crystal, space group, method, result, observed
beta-gallium(II) selenide, -, r2SCAN+D4, enthalpy of formation -0.7 eV atom⁻¹, GaSe (phase not stated): formation enthalpy = -161.2 kJ/mol
calcium tantalum oxynitride (CaTaO2N), "Pmc21, No. 26", r2SCAN meta-GGA, static dielectric constant κ 64, -